Formula	Symmetry	Case	Theory	Density of electronic states g(E) within roughly 0.4 eV on either side of the Fermi level [states/eV per atom]
Ag3In7Sn2	P3m1	neutral Sn-on-In antisite (site 2 of 7), 36-atom cell	r2SCAN	0.372